Calculated properties

## bare Cu(111) slab, reaction AlMe2(OiPr) → C5H12AlO* + H* (by C-H scission; AlMe2(OiPr) = isopropoxodimethylaluminium) at a full inhibitor layer of butanethiol (bound by BuSH → C4H9S* + ½ H2; 6.1 per nm²), less one molecule per cell,, A = 1.48 nm² per cell
r2SCAN+rVV10 results
remark: not checked against measurements; an unconfirmed saddle; the inhibitors move aside, over an unknown barrier
TS energy relative to separated reactants: 0.60 eV
ETS − EIS, with the adsorbed state as initial state (IS): 1.50 eV
ETS(inhibited) − ETS(uninhibited), each at its best site: 1.35 eV

## non-crystalline InGaZnO4 formed by cooling at 270 kelvin per picosecond, Zn atom (bonded to 4 O; to 5 O without the defect; 3.00 Å from the defect) at interstitial H (charge -1; as H on metal; nearest metals Zn at 1.6 Å, In at 1.8 Å, Zn at 3.0 Å, Ga at 3.2 Å and In at 3.3 Å)
HSE06 on r2SCAN geometries results
remark: such values missed their lab check; a learned potential made the glass; usually not the lowest form at this charge; includes a lasting rearrangement of the glass
⁶⁷Zn C_Q: 35.8 MHz

## cubic boron monoarsenide, As_B defect, minimum-energy configuration at every charge state
r2SCAN results
remark: not checked against measurements
relaxation volume in charge state 0: 18.2 Å^3
slope of the defect formation energy versus biaxial strain in the (001) plane (tensile positive) for charge state 0: -246 meV/%
strain coefficient of the formation energy for uniaxial stress along [110], tension positive, charge state q = 0: -121 meV/%

## surface-hydroxylated m-HfO2(-111) (2.3 OH_t and 2.3 OH_br per nm²), surface Hf atom (bonded to 6 O, and to N of the adsorbate; 1.5 Å below the adsorbate-free surface's top heavy atom) beside the adsorbed product of the step O-H* + O-Hf(NEt2)3* → (O)2Hf(NEt2)2* + HNEt2 (earlier: Hf(NEt2)4 binds at O-H and loses NEt2 as HNEt2), surface concentration Γ = 0.76 nm⁻²
r2SCAN+rVV10 results
remark: the product may have lower forms
min. Hf-O bond distance: 2.03 Å
longest Hf–O bond length: 2.20 Å
Hf–N bond length to the adsorbate: 2.33 Å

## gaseous Rh(allyl)2, name: bis(allyl)rhodium
binary-encounter-Bethe (BEB) theory on Hartree-Fock orbitals with an ωB97M-V threshold results
remark: not checked against measurements; its ionization threshold is unsure; Hartree-Fock's electronic state may differ from DFT's
maximum total electron-impact ionization cross section: 20.2 Å²
electron energy at which the ionization cross section peaks: 75 eV

## alpha-quartz SiO2 (P3221), Al on Si's site, charge +1, spin 1, about C2 symmetry, nucleus: Si with 4 O at 1.60 to 1.61 Å, 3.73 Å from the atom with the most spin, mean of 2 alike
DD-PBE0 on HSE06 geometries results
remark: HSE06, which gave the structure, may spread the hole too far
Voronoi spin population of the atom: 0.000 electrons

## gas-phase ion-pair dissociation e⁻ + GaFBr → GaBr⁺ + F⁻ + e⁻
B2GP-PLYP-D3(BJ)//ωB97X-D3(BJ) results
remark: not checked against measurements
thermochemical reaction threshold ΔE(0 K): 9.33 eV

## GaMe3 adsorbed on GaN(0001), with NH2 on three in four of the top Ga atoms and NH3 on the rest, molecular adsorption, coverage 0.95 nm⁻²
ωB97M-V//r2SCAN+rVV10 results
remark: not checked against measurements; the slab has an unscreened polarization field
adsorption energy, defined as E(adsorbate/surface) − E(surface) − E(free adsorbate): -0.81 eV

## nickelous oxide (R-3m)
rev-vdW-DF2 results
remark: open d shells are described poorly without a U
maximum phonon frequency without LO-TO splitting: 446 cm-1
E_ZPE: 0.052 eV atom⁻¹
molar vibrational entropy at 298 K (per mole of formula units): 42.6 J/(mol K)

## wurtzite-structure GaN containing 4.17 at.% magnesium and 4.17 at.% hafnium relative to total cations, stress-free, Ga44Mg2Hf2N48 SQS supercell, one configuration
HSE06 results
remark: not checked against measurements
static relative permittivity εr normal to c at constant strain: 9.40
static dielectric constant along c at fixed strain: 10.67

## Si-doped InGaZnO4 (R3m, 25% of In sites substituted, 3.1×10²¹ cm⁻³), host crystal with unmixed Ga and Zn layers at its undoped r2SCAN lattice constants, regularly spaced neutral dopants, without spin-orbit effects
r2SCAN results
remark: the same calculation in HSE06 missed its lab check
optical effective mass along the c axis (undoped host, rigid bands, same electron concentration): 1.01 m_0
m_opt,⊥c (undoped host, RBA, matched electron concentration): 0.561 m_0

## amorphous Si3N4 film surface with NH2 and NH site densities of 4.3 and 4.3 nm⁻², respectively, MoO2Cl2 adsorbed on a full inhibitor layer of butyltrihydroxysilane (bound by Si(nBu)(OH)3 + NH2* → SiC4H11O3* + NH3; 3.4 per nm²), A = 1.16 nm² per cell
r2SCAN+rVV10 results
remark: not checked against measurements; one patch of a glass that a learned potential made; the slab has a lower form
molecular adsorption energy (negative if bound): -0.59 eV

## elemental silicon, Gd_Si defect, 1E20 defects/cm3 of charge +1, Gd relaxes away from the ideal site, phonon scattering by carriers not included
r2SCAN + T-matrix and Boltzmann transport results
remark: this method missed its lab check on dopants that give free carriers
average rate of phonon scattering by defects at 1 THz: 2.8 ns⁻¹
average rate of phonon scattering by defects at 1.5 THz: 36 ns⁻¹
average rate of phonon scattering by defects at 2 THz: 260 ns⁻¹
average rate of phonon scattering by defects at 3 THz: 72 ns⁻¹
average rate of phonon scattering by defects at 4 THz: 180 ns⁻¹
average rate of phonon scattering by defects at 6 THz: 160 ns⁻¹

## AlN(10-10) slab with a single H adsorbed on every top-layer N and a single NH2 on every top-layer Al, band of the bend of NH bonded to Al and Hf (the higher in wavenumber of 2 such; one mode per cell) at the reacting site after the step N-H* + Hf(NEtMe)4 → N-Hf(NEtMe)3* + HNEtMe, in-plane cell area of 0.9 nm²
rev-vdW-DF2 results
remark: not checked against measurements; the product may have lower forms
out-of-plane IR intensity per cell: 59 km/mol

## a Si dangling bond (backed by three Si) near the interface of HfO2 on Si(001), 0.7 Å into the Si from interface 2, the lower (001) face of Si against HfO2, total charge 0, reaction: Si• + HCl → Si-Cl + H
RPBE results
remark: one path at one site in one model; the released atom ends up bonded, not free; the products have a lower arrangement; not checked against measurements
reverse reaction barrier: 1.12 eV
EFS − EIS: -1.12 eV

## second transition state in the aqueous cleavage of the Ge-O bond of GeF3-OSiH3 (a cluster model of SiGe's oxide) by HF with H3O⁺, 3 further explicit waters, etchant at 1 mol/L, its parts already together, associative path; at this point: Ge-O forms and H transfer
B3LYP-D4/C-PCM results
distance between the central Ge and the leaving O: 1.828 Å
magnitude of the imaginary wavenumber: 36 cm-1
germanium–oxygen separation along the forming bond: 2.976 Å
bond angle between the attacking and departing groups: 75 degrees

## aqueous complexation reaction [Ni(H2O)6]2+ + C3H4N2 = [Ni(C3H4N2)(H2O)5]2+ + H2O, ligand, in any protonation state: pyrazole
r2SCAN-D4/SMD//B3LYP-D4 with no outer waters results
remark: the same calculation in ωB97M-V/SMD missed its lab check; the method's mean absolute error on like measurements is 8.8 log units
log10 K_assoc at T = 25 °C: 3.6

## gas-phase dissociation InMe3(OMe2) → InMe2(OMe2) + CH3
r2SCAN-D4//ωB97X-D3(BJ) results
remark: not checked against measurements
ΔE_diss(0 K): 2.52 eV

## wurtzite-type GaN containing 4.17 at.% substitutional phosphorus on an anion basis, Ga48P2N46 supercell, cell shape and volume relaxed to zero stress
r2SCAN results
remark: the same calculation in HSE06 missed its lab check
calculated energy band gap (counting any defect levels): 2.0 eV

## hafnium zirconate (Pc), C_O defect, polar orthorhombic phase, Hf and Zr in alternate (001) planes, charge -1, spin 1/2, on the O site with 2 Hf and 2 Zr at a mean 2.19 Å, about C1 symmetry, nucleus: O with 2 Hf at 2.13 to 2.23 Å and 2 Zr at 2.17 to 2.28 Å, 2.55 Å from the atom with the most spin
HSE06 results
remark: this charge is never the stable one
smallest-magnitude principal value of the ¹⁷O hyperfine tensor: -14.1 MHz
oxygen-17 hyperfine interaction tensor eigenvalue with the middle absolute value: -14.2 MHz
principal component of A(¹⁷O) with the largest absolute value: -39.6 MHz
core-polarisation term of the isotropic ¹⁷O HFCC: 6.46 MHz

## nitrogen substituting for oxygen in amorphous indium gallium oxide with In:Ga = 1:5, in place of an O atom that had three Ga nearest neighbors at 1.84, 1.90 and 1.98 Å
r2SCAN results
remark: a learned potential made the glass; not checked against measurements, and a related check on crystals missed; one site in one model; includes a lasting rearrangement of the glass
E(+/-) - E_VBM: 1.23 eV

## clean TiN (100) facet, reaction [C4H7O]* + MoCl5 → Cl* + [C4H7O]MoCl4* at a full inhibitor layer of butanal (bound by butanal → C4H7O* + ½ H2; 5.6 per nm²), less one molecule per cell,, 1.78 nm² periodic slab, gas held at 10 Pa
transition-state theory on r2SCAN+rVV10 results
remark: not checked against measurements; an upper limit; in the adsorbed product the ligand only bridges to the surface; its electronic state is in doubt; other bonds change too; the adsorbed precursor is ionized, so this holds only at about one per cell; with estimated vibrations
log10(r_net / s⁻¹) per site at 250 °C, competing reactions neglected: 4.1
log10(r_net / s⁻¹) per site at 400 °C, competing reactions neglected: 4.1
log10(r_net / s⁻¹) per site at 550 °C, competing reactions neglected: 4.0

## columbium (Im-3m), freestanding 1.15-nm-thick (111)-oriented thin film, 12 monolayers
r2SCAN results
remark: magnetic here, unlike the bulk, perhaps spuriously
relaxed interlayer distance between layers 1 and 2 from the top: 0.666 Å
relaxed interlayer distance between layers 2 and 3 from the top: 0.822 Å
relaxed interlayer distance between layers 3 and 4 from the top: 1.106 Å

## vacancy left by removing one Al atom from the Al/Ru-terminated (112) surface of Os2Al3-type Ru2Al3, bulk-truncated surface, most stable termination
RPBE results
remark: not checked against measurements; this ideal face wouldn't be stable in equilibrium; uses lower magnetic states in which it wasn't relaxed
effective energy of formation at 300 °C with respect to the bulk stoichiometric crystal: 0.87 eV

## Mn atom at the Σ3 twist boundary on the (110) plane of bcc Mo, solute coverage of one atom per 0.84 nm²
PBEsol results
remark: only its sign in r2SCAN was checked against measurements
change in Griffith work of interfacial separation per solute atom (Rice-Wang, negative if embrittling), solute at the energetically preferred site on either fracture surface: -0.17 eV

## Rh(111) (clean surface), Cl atom (bonded to Nb, and to Rh of the surface; one of 2 alike) of intact adsorbed NbCl5, surface concentration Γ = 1.01 nm⁻²
r2SCAN+rVV10 results
remark: at best metastable, as a reacted form is lower
bond distance R(Cl–Nb): 2.41 Å
chlorine–rhodium bond distance to the surface: 2.39 Å
height along the surface normal, measured from the adsorbate-free slab's topmost heavy atom: 2.5 Å

## bare Ru(0001) slab, reaction Ru(tmm)(CO)3 → C7H5O3Ru* + H* (by C-H scission; Ru(tmm)(CO)3 = tricarbonyl(trimethylenemethane)ruthenium) at a full inhibitor layer of trimethylamine (bound by NMe3 → C3H8N* + ½ H2; 3.2 per nm²), A = 1.57 nm² per cell
r2SCAN+rVV10 results
reacting C···H separation at the transition state: 1.53 Å
reacting H···Ru separation at the transition state: 1.64 Å
reacting C···Ru separation at the transition state: 2.09 Å

## one added water molecule (whole or as two hydroxyls) in amorphous Ga-Zn oxide (Ga:Zn = 1:5), at a site beside a void where it rests at charge 0 as two hydroxyls, with O bonded to Ga at 1.89 Å, Zn at 1.98 Å, and O bonded to Zn at 1.95 Å, Zn at 2.02 Å, Zn at 2.11 Å
HSE06 results
remark: a learned potential made the glass; not checked against measurements, and a related check on crystals missed; one site in one model
energy of the hydroxyl pair with respect to the undissociated molecule: -1.44 eV

## SiH2(NMe2)2 adsorbed on bare Co(0001), coverage 1.19 per nm², intact
rev-vdW-DF2 results
remark: the same calculation in r2SCAN+rVV10 missed its lab check; at best metastable, as a reacted form is lower in r2SCAN+rVV10
adsorption energy, defined as E(adsorbate/surface) − E(surface) − E(free adsorbate): -2.58 eV

## Y2Rh3Ge (R-3m)
r2SCAN + Boltzmann transport results
remark: this method missed its lab check
electrical resistivity due to phonon scattering at 295 K, current along a: 40.1 μΩ·cm
phonon-limited electrical resistivity along c at 295 K: 16.2 μΩ·cm
direction-averaged phonon-limited resistivity at 295 K: 26.9 μΩ·cm

## reaction Ta(N(CH3)2)2* → Ta(CH3NCH2)(N(CH3)2)* + H* on Al-terminated Al3Ta(110)
optB88-vdW//rev-vdW-DF2 results
remark: the same calculation in rev-vdW-DF2 missed its lab check; the barrier may be too low, as DFT didn't follow the whole path
forward activation barrier from the adsorbed reactant: 0.36 eV

## the gas-phase dissociation Nb(O)H3⁻ → Nb(O)H2 + H⁻
ωB97M-V//ωB97X-D3(BJ) results
remark: not checked against measurements
0 K dissociation energy: 3.75 eV